Computed values

compound; case; method; remark; mean bond distance of the stretching bonds [Å]
α-cristobalite SiO2(101) with 4.9 single silanols per nm²; "band of the antisymmetric C-H stretch of CH3 bonded to N (the lower in wavenumber of 2 such; 2 modes per cell) at the reacting site after the step O-H* + SiMe2(NMe2)2 → O-SiMe(NMe2)2* + CH4, 1.6 nm² cell"; DFT (PBEsol); the product may have lower forms; 1.110